DFT results

formula; space group; system; method; remark; result; lab value
La2AgHg3; P6/mmm; -; r²SCAN; -; "largest atomic moment 0.08 μB; magnetisation 0.01 T; size of the spin polarisation at Fermi level 19 %; lead of parallel spins over the best other order 2.8 meV per magnetic atom"; -
WTiC2; P63/mmc; -; r²SCAN; -; "density 10.50 g/cm³; cohesive energy 7.57 eV/atom; states at Fermi level 0.09 per eV per atom"; -
CrSr3O5; P63mc; -; r2SCAN+U; -; theoretical least direct gap 2.36 eV; -
CsCu3S2; P-3m1; -; DD-r2SCANH with spin-orbit coupling; -; theoretical band gap 3.03 eV; -
IrAuF8; P21; -; PBE; -; "largest atomic moment 1.11 μB; magnetisation 0.00 T; size of the spin polarisation at Fermi level 0.0 %; lead of parallel spins over the best other order -1 meV per magnetic atom"; -
CuLa2KS4; C2/m; -; HSE06; -; theoretical least direct gap 0.88 eV; -
Ag3PO4 (silver orthophosphate); P-43n; -; r²SCAN; -; "density 6.38 g/cm³; cohesive energy 4.14 eV/atom"; density 6.37 g/cm³
Ni2FeCr; P4/mmm; j: 0.7, double counting: fixed, kelvin: 600; PBEsol+DMFT at 600 K with J = 0.7 eV and a fixed double counting; -; magnetic ions' share of the states at the poorer edge of the gap by DMFT, taken as 0 if there is no gap or a wide band sets it 0.0 %; -
CuRbBrCl2; I4/mcm; -; r2SCAN+rVV10; -; formation energy -1.32 eV/atom; -
Ag3ScCl6; R-3; -; r2SCAN+rVV10; -; formation energy -1.39 eV/atom; -
Na3SbS4; I-42m; -; r2SCAN+rVV10; -; "density 2.35 g/cm³; cohesive energy 3.20 eV/atom"; -
MnRh6B3; P63mc; -; r²SCAN; -; "largest atomic moment 3.79 μB; magnetisation 0.00 T; size of the spin polarisation at Fermi level 0.0 %; lead of parallel spins over the best other order -14 meV per magnetic atom"; -
WHfBaO6; P312; -; G0W0@r2SCAN (with r2SCAN's spin-orbit coupling added); -; "theoretical least direct gap by G0W0 with spin-orbit coupling 5.33 eV; theoretical excess of the least direct gap over the band gap by G0W0 with spin-orbit coupling 0.00 eV"; -
calcite-type SrCO3; R-3c; -; HSE06; -; net magnetic moment 0.00 μB/atom; -
MgBaSi; P213; -; HSE06; -; theoretical band gap 0.96 eV; -
Hf5Bi2S13; C2/m; -; r2SCAN+rVV10; -; formation energy -1.41 eV/atom; -
VCs2Cl6; I4/mmm; -; r2SCAN+rVV10; -; formation energy -1.98 eV/atom; -
TaTi4Si3; I4/mcm; -; r²SCAN; -; net magnetic moment 0.12 μB/atom; -
Be2Co4SiB; I4/mmm; -; r²SCAN; -; volume 8.7 Å³/atom; -
EuB2O3F2; P63cm; -; r²SCAN; the magnetic order is undecided; "largest atomic moment 6.80 μB; magnetisation 1.03 T; lead of parallel spins over the best other order 0.0 meV per magnetic atom"; -
CrKCl3; C2/c; -; r2SCAN+U; -; "largest atomic moment 3.47 μB; magnetisation 0.38 T; lead of parallel spins over the best other order 6.3 meV per magnetic atom"; -
TiCl3 (titanium(III) chloride); C2/m; -; r2SCAN+rVV10; -; "density 2.70 g/cm³; energy above competing phases -82 meV/atom; cohesive energy 4.20 eV/atom"; "TiCl3 (phase not stated): cohesive energy 3.93 eV per atom (heats of formation); TiCl3 (α, R-3): density 2.71 g/cm³ (X-ray diffraction)"
FeMo2O7; P21/c; -; r2SCAN+U; -; formation energy -1.84 eV/atom; -
BeY2Ca2N4; P4/nmm; -; HSE06; -; theoretical least direct gap 1.36 eV; -
PbLuCuSe3; Cmcm; -; HSE06; -; theoretical band gap 1.89 eV; -
Nb3UB6; Amm2; -; PBE; -; volume 11.0 Å³/atom; -
BaMnS6; R-3; -; r²SCAN; -; formation energy -0.90 eV/atom; -
Zn5PdNi2Co2; P4/mmm; -; r²SCAN; -; net magnetic moment 0.33 μB/atom; -
SnBaP; P4/nmm; -; r2SCAN+rVV10; -; "density 4.94 g/cm³; energy above competing phases 27 meV/atom; cohesive energy 3.96 eV/atom; states at Fermi level 0.34 per eV per atom"; -
TlMn3AlO8; R-3m; -; r2SCAN+rVV10; -; volume 14.2 Å³/atom; -
TlTaO3; Fd-3m; -; r²SCAN; -; share of Tl s in the valence edge 33 %; -
In4Pt5Sc2; P-3m1; -; r²SCAN; -; "density 12.28 g/cm³; energy above competing phases 52 meV/atom; cohesive energy 5.04 eV/atom; states at Fermi level 0.39 per eV per atom"; -